Computed values

With ωB97M-V/SMD//B3LYP-D4, we obtain for the aqueous oxidation of the Si-Si bond of SiF-Si at a corner of a ten-atom cage cut from silicon and capped with H, as on a (111) face (a cluster model of silicon) by H2O2 (stepwise oxidation mechanism, 3 additional explicit waters, etchant concentration 1 mol/L) (remark: this method missed its lab check; the change with temperature is unreliable) a Gibbs free energy barrier at 80 °C (largest rise from the reactants or any preceding minimum) of 99.1 kJ/mol and a base-10 logarithm of the per-bond Eyring rate in s⁻¹ at 80 °C and an etchant concentration of 1 mol L⁻¹ of -1.8.
Calculations on the aqueous Y(OH)<sub>2</sub>(H<sub>2</sub>O)-OY(OH)<sub>2</sub>(H<sub>2</sub>O) + HF reaction (Y–O cleavage, Y<sub>2</sub>O<sub>3</sub> cluster model) (3 additional explicit water molecules, 1 M etchant, pathway in which the metal first binds the incoming group) with ωB97M-V/SMD//B3LYP-D4 (remark: this method missed its lab check; the change with temperature is unreliable; the metal has fewer neighbors than in many solids, so may react far more easily than its film; the metal may hold too few waters; ωB97M-V's barriers on metals are below measured ones; forms with a further bridge, which can be much lower, were left out) yield a Gibbs free energy barrier at 80 °C (largest rise from the reactants or any preceding minimum) of 41.7 kJ/mol and a base-10 logarithm of the per-bond Eyring rate in s⁻¹ at 80 °C and an etchant concentration of 1 mol L⁻¹ of 6.7.
With ωB97M-V/SMD//B3LYP-D4, we obtain for water-induced Ge–Si bond scission in aqueous GeH<sub>2</sub>(OH)-SiH<sub>3</sub> (a molecular model of SiGe) (+3 explicit H2O, pure H2O, direct, no adduct) (remark: this method missed its lab check; the change with temperature is unreliable; ωB97M-V's barriers for Ge and SiGe are far above those from measured etch rates) a Gibbs free energy barrier at 80 °C (largest rise from the reactants or any preceding minimum) of 176.6 kJ/mol, a lg(k/s⁻¹) per bond from Eyring theory in pure H2O at 80 °C of -13.3, a Gibbs free energy barrier at 160 °C (largest rise from the reactants or any preceding minimum) of 188.9 kJ/mol and a lg(k/s⁻¹) per bond from Eyring theory in pure H2O at 160 °C of -9.8.
Calculations on Ge–H bond oxidation in Ge(GeH<sub>3</sub>)<sub>3</sub>-H (germanium cluster model) by aqueous peracetic acid (PAA) (+3 explicit H2O, 1 M etchant, 1-step oxidation) with ωB97M-V/SMD//B3LYP-D4 (remark: this method missed its lab check; the change with temperature is unreliable; B3LYP-D4 and ωB97M-V disagree, so the saddle may be misplaced; probably too high, as this functional overestimates saddles with a long O-O bond; ωB97M-V's barriers for Ge and SiGe are far above those from measured etch rates) yield a Gibbs free energy barrier at 80 °C (largest rise from the reactants or any preceding minimum) of 127.1 kJ/mol and a base-10 logarithm of the per-bond Eyring rate in s⁻¹ at 80 °C and an etchant concentration of 1 mol L⁻¹ of -5.9.
With ωB97M-V/SMD//B3LYP-D4, we obtain for HF<sub>2</sub>⁻ attack on an Al(OH)<sub>2</sub>(H<sub>2</sub>O)-NHAl(OH)<sub>2</sub>(H<sub>2</sub>O) cluster representing AlN with Al–N bond rupture in aqueous medium (3 additional explicit water molecules, 1 M etchant, pathway in which the metal first binds the incoming group) (remark: this method missed its lab check; the change with temperature is unreliable; the metal has fewer neighbors than in many solids, so may react far more easily than its film; the metal may hold too few waters; ωB97M-V's barriers on metals are below measured ones; forms with a further bridge, which can be much lower, were left out) a Gibbs free energy barrier at 80 °C (largest rise from the reactants or any preceding minimum) of 44.1 kJ/mol and a base-10 logarithm of the per-bond Eyring rate in s⁻¹ at 80 °C and an etchant concentration of 1 mol L⁻¹ of 6.3.
With ωB97M-V/SMD//B3LYP-D4, we obtain for the aqueous cleavage of the Si-O bond of SiH2(OSiH3)-OSiH3 (a cluster model of hydrogen silsesquioxane) by acid hydrolysis with H3O⁺ (microsolvated by 3 extra waters, 1 mol/L etchant, associative route) (remark: this method missed its lab check; the change with temperature is unreliable; probably too high, as the hydronium must stay beside the bond) a Gibbs free energy barrier at 80 °C (largest rise from the reactants or any preceding minimum) of 92.1 kJ/mol, a base-10 logarithm of the per-bond Eyring rate in s⁻¹ at 80 °C and an etchant concentration of 1 mol L⁻¹ of -0.8, a Gibbs free energy barrier at 160 °C (largest rise from the reactants or any preceding minimum) of 108.0 kJ/mol and a base-10 logarithm of the per-bond Eyring rate in s⁻¹ at 160 °C and an etchant concentration of 1 mol L⁻¹ of -0.1.
Calculations on the aqueous oxidation of the Si-Si bond of SiF-Si under the dimer of a nine-atom cage cut from Si(100) and capped with H (a cluster model of silicon) by peracetic acid (stepwise oxidation mechanism, 3 additional explicit waters, etchant concentration 1 mol/L) with ωB97M-V/SMD//B3LYP-D4 (remark: this method missed its lab check; the change with temperature is unreliable) yield a Gibbs free energy barrier at 80 °C (largest rise from the reactants or any preceding minimum) of 84.7 kJ/mol and a base-10 logarithm of the per-bond Eyring rate in s⁻¹ at 80 °C and an etchant concentration of 1 mol L⁻¹ of 0.3.
Calculations on OH⁻ attack on a WO<sub>2</sub>(OH)-OWO<sub>2</sub>OH cluster representing WO<sub>3</sub> with W–O bond rupture in aqueous medium (2 more waters included explicitly, 1 mol dm⁻³ etchant, proceeds by hydrolysis) with ωB97M-V/SMD//B3LYP-D4 (remark: this method missed its lab check; the change with temperature is unreliable; the metal has fewer neighbors than in many solids, so may react far more easily than its film; the metal may hold too few waters; ωB97M-V's barriers on metals are below measured ones; forms with a further bridge, which can be much lower, were left out) yield a Gibbs free energy barrier at 80 °C (largest rise from the reactants or any preceding minimum) of 12.3 kJ/mol and a base-10 logarithm of the per-bond Eyring rate in s⁻¹ at 80 °C and an etchant concentration of 1 mol L⁻¹ of 11.0.